First-principles data

formula & space group & system & method & remark & result & measured \\
\hline
Nb2CaBaO6 & P4mm, No. 99 & Ca-site Sr (Sr_Ca), 1 in 4 & DFT-PBE & - & density of states N(E) averaged over approximately E_F ± 0.4 eV 0.275 states/eV per atom & - \\
PdPtSi & I-4m2, No. 119 & (100) surface plane, 8.1 Å film & DFT-r2SCAN & - & surface energy 1.40 J/m^2 & - \\
CdCoIrSi & P4mm, No. 99 & (110) surface plane, 6.0 Å film & DFT-r2SCAN & - & density of states N(E) averaged over approximately E_F ± 0.2 eV 0.528 states/eV per atom; spin polarization near the Fermi level -5.76 %; largest on-site spin moment 1.138 Bohr magnetons & - \\
Ge5SiN8 & F-43m, No. 216 & neutral Si-on-Ge antisite (Si_Ge) (4-fold site), 28-atom cell, from the pure elements & PET-OMAD-S (machine-learned potential) & - & formation energy -1.89 eV & - \\
Ir2TiWO8 & Immm, No. 71 & - & DFT-PBEsol & - & volume per atom 10.7 Å3/atom & - \\
PbS & - & sheet & DFT-r2SCAN & - & theoretical VBM–CBM gap 2.10 eV & - \\
GeNiSi & - & (110) film, about 8 Å thick, with Fe for the outermost Si & DFT-PBEsol & - & average nearest-neighbor distance ⟨d_NN⟩ 2.325 Å; thickness d from the bottommost to the topmost atom 5.973 Å; distance from a substituted site to the nearest host atom in the film 2.427 Å & - \\
VTiO4 & Cmmm, No. 65 & (010) surface plane, 13.0 Å film & DFT-PBEsol & - & magnetic moment 0.17 Bohr magnetons per atom & - \\
CaNiZnP2 & I-4m2 & Fe substituting for Ni, 1 in 5 & DFT-PBEsol & - & density of states N(E) averaged over approximately E_F ± 0.4 eV 0.434 states/eV per atom; spin polarization near the Fermi level -2.59 %; cell spin magnetic moment 1.2 Bohr magnetons; largest on-site spin moment 1.121 Bohr magnetons & - \\
In3Sb3SeS2Te6 & - & sheet & r2SCAN+D4 & doubtful & ionization energy 5.76 eV & - \\
SnPtS4 & P2/m & sheet, 1 layer & DFT (LDA) & - & ionization energy 6.25 eV & - \\
TaScO4 & I41md, No. 109 & neutral vacancy on the Ta sublattice (V_Ta), 36-atom cell & DFT-PBE & - & theoretical HOMO-LUMO gap 0.000 eV & - \\
beta-MgAgSb & - & (100) surface plane, 4.5 Å film & MACE-MPA-0 (machine-learned potential) & - & surface energy 0.37 J/m^2 & - \\
MoP & P-6m2 & (11-20) surface, 4.9 Å film & r2SCAN+SOC & - & workfunction 4.84 eV & - \\
monoclinic GaAlO3 & C2/m & (001) surface, 16.7 Å film & DFT-PBEsol & - & conduction band minimum below the vacuum level 4.78 eV & - \\
Mg2SSe & P-4m2 & neutral S interstitial, 32-atom cell, from the pure elements & LAK & doubtful: it includes the strain energy of another functional's geometry & formation energy 1.27 eV & - \\
TlPt2S3 & P-3m1, No. 164 & Tl-site Pb (Pb_Tl), 1 in 6 & DFT-PBE & - & lattice parameter a 7.222 Å; unit cell dimension c 6.105 Å; doped-site bond distance d_avg, averaged over the 3 nearest neighbours 2.898 Å; relative change in volume per atom -1.812 % & - \\
B3SbAs2 & Imm2, No. 44 & - & DFT-r2SCAN & - & volume per atom 15.1 Å3/atom & - \\
AlCl3 & C2/m, No. 12 & - & PBE+D3(BJ) & - & mean interlayer d-spacing 5.885 Å & - \\
CsI & Fm-3m, No. 225 & (110) surface plane, 5.4 Å film & PBE+D3(BJ) & - & ionization energy 5.37 eV & CsI (Pm-3m): ionisation energy = 6.45 eV (photoelectric threshold) \\
K2TaNbO6 & Pm & neutral K vacancy, 30-atom cell, from the pure elements & DFT-r2SCAN & doubtful: it includes the strain energy of another functional's geometry & formation energy 4.93 eV & - \\
Mn3O4 & I41/amd, No. 141 & Mn-site Fe (Fe_Mn) (site 1 of 2), 1 in 12 & WC & doubtful: it includes the strain energy of another functional's geometry & ΔE_sub 0.64 eV & - \\
NiCo2Si6 & P-3m1, No. 164 & Si-site In (In_Si) (next to 1 Co and 3 Ni), 4.17% In & DFT-PBEsol & - & lattice parameter a 3.781 Å; unit cell dimension c 9.354 Å; doped-site bond distance d_avg, averaged over the 4 nearest neighbours 2.460 Å; relative change in volume per atom 2.176 % & - \\
Al2GaP3 & P3m1, No. 156 & (11-20) surface plane, 7.7 Å film & DFT-PBE & doubtful: it includes the strain energy of another functional's geometry & surface energy 0.84 J/m^2 & - \\